DFT (r2SCAN) predicts that GaAgAu2 in Pmc21, No. 26 has a formation energy of -0.13 eV per atom.
r²SCAN, Reuss's bound at 300 K gives RaAc2O4 in Fd-3m a Reuss bulk modulus at 300 K by r2SCAN of 79.6 GPa.
DFT (r2SCAN) gives Al8Pd4Fe3Li in R-3m, No. 166 a formation energy of -0.57 eV per atom.
r²SCAN+rVV10 predicts that RuBiAgO4 in P-1, No. 2 has a volume of 13.5 Å³ per atom.
DFT (PBEsol) predicts that Ti3Fe4Ge in Im-3m has a shear modulus of 118 GPa and a Young's modulus of 300 GPa.
PBEsol+DMFT at 300 K with a fixed double counting predicts that MnNb3 in Pm-3n, No. 223 (double counting: fixed, bands: pbesol, kelvin: 300) has a magnetic ions' share of the states at the poorer edge of the gap by DMFT, taken as 0 if there is no gap or a wide band sets it of 0.00 %.
r²SCAN+U gives Nb2Cu3O8 in P-1, No. 2 a formation energy of -1.98 eV per atom.
DFT (r2SCAN) gives IrO3H3 in P212121, No. 19 a computed band gap of 2.23 eV.
r²SCAN+rVV10 predicts that AlFeSb in P3m1, No. 156 has a largest atomic moment of 2.74 μB and a size of the spin polarisation at Fermi level of 14 %.
DFT (r2SCAN) predicts that NaCuCoSe2 in P3m1 has a formation energy of -0.58 eV per atom.
the learned potential PET-MAD, at its own relaxed structure and not DFT's predicts that Hf2Ba3O3S4 in C2/m, No. 12 has a volume in a learned potential, at its own relaxed structure of 21.89 Å³ per atom, a formation energy in a learned potential, at its own relaxed structures of -2.865 eV per atom and an energy above rivals in a learned potential, at its own relaxed structures of 52 meV per atom.
r²SCAN+rVV10 gives Pd5Hg3Cd5S3 in Pmmm a volume of 18.6 Å³ per atom.
DFT (r2SCAN) predicts that V2SiS4 in Fd-3m, No. 227 has a bulk modulus of 98 GPa.
DFT (r2SCAN) predicts that HfMg4N4 in P1, No. 1 has a net magnetic moment of 0.00 μB per atom.
DFT (r2SCAN) gives ZnPtO2 in Pbcm a density of 10.16 g/cm³, an energy above competing phases of 42 meV/atom and a cohesive energy of 4.25 eV/atom.
DFT (r2SCAN) gives Sr3V2O8 in R-3m a bulk modulus of 91 GPa.
DFT (r2SCAN) gives Pd3Te2 in Cmcm, No. 63 a net magnetic moment of 0.00 μB per atom.
DFT (r2SCAN) gives Ba2AsO4F in C2/m, No. 12 a computed band gap of 4.48 eV.
r²SCAN+rVV10 gives VSnO3F in P21, No. 4 a density of 5.75 g/cm³, an energy above competing phases of 26 meV/atom, a cohesive energy of 5.43 eV/atom and a states at Fermi level of 0.08 per eV per atom.
r²SCAN+U gives K2Sr6CrTi4Os3O24 in R-3m a bulk modulus of 188 GPa.
DFT (r2SCAN) predicts that Ta3TiBa4O12 in Im-3m, No. 229 has a volume of 13.6 Å³ per atom.
r²SCAN+U predicts that CrAgO4 in P4/n, No. 85 has a net magnetic moment of 0.00 μB per atom.
spin-polarised G0W0@HSE06 gives MnAg2CO2F6 in C2/m, No. 12 (start: HSE06) a margin from the conduction edge up to the lowest empty d level by G0W0 from HSE06 of 0.00 eV.
DFT (r2SCAN) predicts that B5O3N3(100) surface in Ama2, No. 40 has a surface energy of 3.08 J/m².